* Bi2 Br4 Cl1 I1 (space group Cm): vdW-DF3-opt1 (remark: without LO-TO splitting) highest-frequency Γ mode without LO–TO splitting 201 1/cm